Bi₃SbSSeTe₄ (Cm); HSE06+D3(BJ) (remark: doubtful: it includes the strain energy of another functional's geometry); mixing energy relative to Sb₄SSeTe₄ and Bi₄SSeTe₄ in the Cm structure: 8.923 meV per atom